First-principles data

compound, space group, theory, remark, volume [Å³ per atom]
TiVCu3In3, P4mm, SevenNet-0 (machine-learned potential), doubtful: it relaxed to a cell whose proportions differ from the given one's by over 8%, 16.5